First-principles data

| formula | space group | system | functional | remark | result |
|---|---|---|---|---|---|
| α-quartz SiO2 | P3221 | vacancy of Si next to interstitial H, charge -2, spin 1/2, about C1 symmetry | HSE06 | - | net spin on all the H atoms 0.00 electrons; net spin on all the O atoms 1.00 electrons; net spin on all the Si atoms -0.01 electrons |
| amorphous InGaZnO4 generated with a cooling rate of 270 K/ps | - | In atom (bonded to 5 O; 3.58 Å from the defect) at interstitial H (charge +1; as a hydroxyl; nearest metals In at 2.7 Å, Zn at 2.8 Å, In at 2.8 Å, In at 3.1 Å and In at 3.1 Å) | r2SCAN | not checked against measurements; a learned potential made the glass; includes a lasting rearrangement of the glass; without the cell's charged background, about 0.2 eV higher per unit of positive charge; with the core hole its sign may differ | initial-state In 1s binding-energy shift (relative to its element's mean in the defect-free film) 0.14 eV; initial-state In 1s binding-energy shift (relative to the same atom without the defect) -0.27 eV |
| alpha-aluminum oxide | R-3c, rhombohedral | Si_Al, defect charge -1, conc. 1E20 cm-3, w/o free-carrier scattering, directional avg. | PBEsol (partly with r2SCAN force constants) + T-matrix and Boltzmann transport | the same calculation in r2SCAN missed its lab check on dopants that give free carriers; the defect's scattering is probably a little low; rough, as a distortion around the defect is nearly unstable | reduction of the lattice thermal conductivity at 300 K 37 %; added thermal resistivity at 300 K 16 m K/kW |
| CCCCC(ads) → CCC(ads) + C2(ads) on Ru(0001) | - | - | optB88-vdW//rev-vdW-DF2 | the same calculation in rev-vdW-DF2 missed its lab check; the barrier may be too low, as DFT didn't follow the whole path | activation barrier from the adsorbed reactant 1.24 eV |
| decomposition of adsorbed Sc(cyclo[C(CH2)CHCHCHCH]) to an adsorbed scandium atom and adsorbed cyclo[C(CH2)CHCHCHCH] on the Al3Sc(111) surface terminated by both aluminum and scandium | - | - | rev-vdW-DF2 | a much lower path may exist; DFT didn't follow the whole path | Sc-C distance in the transition state (breaking bond) 4.13 Å; magnitude of the transition state's imaginary frequency (rigid slab) 51 cm-1; net Bader charge on the adsorbate in the transition state -0.52 e; zero-point correction to the forward barrier -0.02 eV |
| substrate-free HfO2 film 6 cation layers thick, cut parallel to the (111) plane of the monoclinic P21/c crystal | - | pristine surface | one-shot HSE06 on r2SCAN+rVV10 orbitals and geometries | not checked against measurements; the k-mesh can miss a band edge | ionisation energy (mean of both faces) 7.93 eV; electron affinity (mean of both faces) 2.24 eV; theoretical band gap (counting any surface states) 5.69 eV |
| amorphous In-Ga-Zn oxide (In:Ga:Zn = 1:2:1) | - | Ga atom (with a share of the trapped electrons; neighbours O at 1.88, 1.90 and 1.94 Å; nearest metal Ga at 2.52 Å; 1.66 Å from the defect) at an O vacancy (charge 0; the missing O was bonded to 3 Ga; nearest metals Ga at 1.5 Å, Ga at 1.7 Å, Ga at 2.6 Å, Ga at 3.4 Å and Zn at 3.4 Å) | r2SCAN | not checked against measurements; a learned potential made the glass; with the core hole its sign may differ | initial-state Ga 1s binding-energy shift (relative to its element's mean in the defect-free film) 0.20 eV; initial-state Ga 1s binding-energy shift (relative to the same atom without the defect) -0.04 eV |
| silicon (Si) | - | Cl_i–C_Si center, charge -1, Cs but nearly C3v symmetry, local vibrational mode: the 3rd highest of 3, mainly a stretch of Si-Cl | PBEsol at r2SCAN's lattice | - | harmonic wavenumber (64-site cell, one k-point) 520 cm-1 |
| hydroxylated bixbyite Y2O3(111), with 3.1 bridging OH per nm² | - | C atom (in C2H5S; bonded to 3 H and C) of the adsorbed product of the step OH* + EtSH → SEt* + H2O, coverage 0.52 per nm² | PBEsol ΔSCF on r2SCAN+rVV10 geometries | not checked against measurements; the product may have lower forms | core-level C 1s binding-energy shift (relative to C bonded to 3 H and C in gaseous EtSH) -1.55 eV |
| interstitial hydrogen near the interface between amorphous HfO2 and the underlying amorphous InGa3Zn2O8 | - | depth of 6.3 Å in amorphous InGa3Zn2O8 from interface 1, 1 O neighbor(s) in charge state +1, 1 Ga and 1 Zn neighbor(s) in charge state -1, EF = E_VBM of a-InGa3Zn2O8, referenced to molecular H2 | HSE06 | one site in one model; not checked against measurements | formation energy (charge -1) 3.86 eV |
| C_i at an asymmetric Σ27 GB in bcc Mo ((1 -4 1)/(-11 -4 5), 35.4°) | - | ML-potential energy ranking 64 of 67 (1 = lowest energy), solute loading 0.79 atoms per nm² | r2SCAN + Landauer transport | this method missed its lab check on pure metals' clean boundaries | specific resistance added to the clean boundary's 0.037 fΩ m²; specific resistance 0.982 fΩ m²; mean electron reflection probability (incident from the (1 -4 1) grain) 54.8 %; mean electron reflection probability (incident from the (-11 -4 5) grain) 54.1 %; Landauer conductance per area 0.5550 ×10¹⁵ S/m² |
| SiCl4 adsorbate on a clean MgO(100) substrate | - | molecularly adsorbed at 0.71 per nm² | r2SCAN+rVV10 | not checked against measurements; a bond of the surface opens | adsorption energy (negative if bound) -1.56 eV |